Calculated properties

| crystal | case | method | remark | mean Cl-Zn ICOHP (added Cl bonded to 2 Zn) [eV] | mean Cl-Zn bond order ICOBI (added Cl bonded to 2 Zn) |
|---|---|---|---|---|---|
| initially bare amorphous InGaZnO4, after adsorbing 7.7 HCl per nm² | 1.16 nm² cell | r2SCAN+rVV10 | a rebuilt layer, which a real surface needn't reach; from a provisional projection; one patch of a glass that a learned potential made | -1.66 | 0.25 |